r2SCAN gives Li<sub>2</sub>Ga<sub>3</sub> (space group I4<sub>1</sub>/amd) a formation energy from the elements of -0.3 eV atom⁻¹. r2SCAN gives AgMgVF<sub>6</sub> (space group Imma) a formation energy from the elements of -3.0 eV atom⁻¹.